Calculated properties

r2SCAN run on full-Heusler AuBiSr2 finished: mean atomic volume = 31.6 A^3/atom
r2SCAN run on (2 1 0) Ba3MoN4 surface (Pbca, no. 61) finished: γ_surf = 0.73 J m⁻²
r2SCAN run on Cl6Cs2Mo (I4/mmm, no. 139) finished: formation energy from the elements = -1.77 eV per atom [experimental value: Cl6Cs2Mo (Fm-3m): formation enthalpy -1512 kJ/mol (single crystal, 298 K)]
r2SCAN+rVV10 run on PbSe2Tl (Cmcm, no. 63) finished: mean atomic volume = 30.2 A^3/atom